At the r²SCAN level, W on a Ni site at the Σ5 (310)[001] symmetric tilt grain boundary of CaF2-type NiSi<sub>2</sub> (Ni substitutional site, 2.3 Å off the boundary plane, 1 solute/0.92 nm²) (remark: not checked against measurements) shows a segregation energy relative to a substitutional site in bulk NiSi<sub>2</sub> (negative = favorable segregation) of 0.38 eV.
According to ωB97M-V//ωB97X-D3(BJ), the gas-phase dissociation PMe2(SiMe3)⁺ → PMe(SiMe3)⁺ (rearranged) + CH3 (remark: not checked against measurements) has a dissociation energy D_0 of 2.67 eV.
According to RPBE on rescaled r2SCAN geometries, a free-standing 0.23 nm thick (100) film of HfN in Fm-3m (1 atomic layer) (remark: functionals differ widely on its moments) has a highest atom-resolved magnetic moment of 0.32 Bohr magnetons, a minimum local magnetic moment (negative if antiparallel to the largest) of -0.03 Bohr magnetons and a sum of local magnetic moments per 2-atom cell of 0.29 Bohr magnetons.
At the HISS level, a complex of a W dopant on a Hf site and interstitial H in baddeleyite-type HfO<sub>2</sub> (overall spin moment 1 μB when the defect charge is 0, 2 μB when it is -1) (remark: this method missed its lab check) shows an ε(0/-1) − E<sub>v</sub> of 5.22 eV and an E<sub>c</sub> − ε(0/-1) of 1.36 eV.